DFT results

La3AuGa3Ge2 in P-62m / r2SCAN meta-GGA / absolute value of eQV_zz/h at the gold nucleus 88.3 MHz / highest NQR transition frequency for Au 44.2 MHz
LaAu4Al4 in P42/nmc / r2SCAN meta-GGA / absolute value of eQV_zz/h at the gold nucleus 197 MHz / highest NQR transition frequency for Au 102 MHz
Li2Mg2IrAuIn2 in P-4m2 / r2SCAN meta-GGA / absolute value of eQV_zz/h at the iridium nucleus 10.4 MHz / highest NQR transition frequency for Ir 5.18 MHz / main component Vzz of the EFG tensor at Au 1.31 ×10²¹ V/m² / ηQ(Au) 0.00 / absolute value of eQV_zz/h at the gold nucleus 17.3 MHz / highest NQR transition frequency for Au 8.66 MHz
C16H6AuCuF10N2 in P1 / r²SCAN+rVV10 / absolute value of eQV_zz/h at the gold nucleus 1217 MHz / highest NQR transition frequency for Au 609 MHz